Simulation summary

Zn/W co-substituted Pca2₁ Hf0.5Zr0.5O2 (Zn on 6.25% of cation sites, W on 6.25% of cation sites), zero external stress, single Hf14Zr14Zn2W2O64 SQS cell, concerted ferroelectric switching by O migration across the cation layers via Pbcm by r2SCAN+rVV10 => mean anion–cation relative displacement 0.713 Å, effective charge per anion over the polarization reversal path -2.01 e
vacancy-compensated, anion-doped Pca2₁ ZrO2 with N on 3.12% of anion sites and 1.56% of O sites empty, film normal (001), -2% biaxial strain, Zr32O61N2 supercell, collective polarization reversal through the tetragonal phase by r2SCAN+rVV10 => mean anion–cation relative displacement 0.562 Å, effective charge per anion over the polarization reversal path -2.06 e
Pca2₁ Hf0.5Zr0.5O2 with an uncompensated oxygen-vacancy concentration of 1.56% of the O sublattice, (111)-oriented film at +2% epitaxial strain, biaxial, one Hf16Zr16O63 special quasirandom structure, uniform switching through the t-phase by r2SCAN+rVV10 => mean anion–cation relative displacement 0.546 Å, effective charge per anion over the polarization reversal path -1.95 e
wurtzite AlN with Be on 16.7% of the cation sites and Si on 16.7% of the cation sites, stress-free, one quasi-random Al32Be8Si8N48 cell, uniform polarization reversal through the layered hexagonal structure by r2SCAN+rVV10 => mean anion–cation relative displacement 1.165 Å, effective charge per anion over the polarization reversal path -2.97 e